First-principles data

W2Mo7Pt3 [Pm], Pt_Mo⁰ (site 1 of 4), supercell of 24 atoms by HSE06 hybrid DFT => N(E) within ~0.4 eV of EF 0.579 states/eV per atom